First-principles data

## rock salt zinc(II) oxide, -0.5% axial strain in the [001] direction
LDA results
minimum optical phonon frequency ω_min at the Γ point (imaginary modes negative): 237.1 cm-1